Calculated properties

PBEsol+SOC predicts that Zr2Co3NiSi4 (P-4m2, no. 115) has a DOS within ~0.2 eV of EF of 0.666 states/eV per atom, a maximum local spin moment of 0.375 Bohr magnetons and a highest atom-resolved orbital moment mL in absolute value of 0.021 Bohr magnetons.